Simulation summary

crystal	space group	case	method	remark	surface energy [J/m²]
Ba3CaMg5Bi6	Cm	(11-1) surface	DFT (r2SCAN)	-	0.48
Cs2LiAsO3	P21/m	(100) surface	DFT (r2SCAN)	-	0.15
HgGa2SiAs4	I-4	(102) surface	DFT (r2SCAN)	may be polar	0.67
BeCdZn2P4	Pc	(100) surface	DFT (r2SCAN)	-	0.62
zirconium copper antimonide Zr2CuSb3	P-4m2	(001) surface	DFT (r2SCAN)	-	0.68
sodium scandium titanium oxide NaScTi15O32	Pmm2	(001) surface	DFT (r2SCAN)	-	0.07
(20-21)-oriented RbPbAu3Si2Te6 surface	P312	-	r2SCAN+rVV10	perhaps lowered by a distortion	0.41
Os4AlSi3	P4/mmm	(110) surface	DFT (r2SCAN)	-	2.19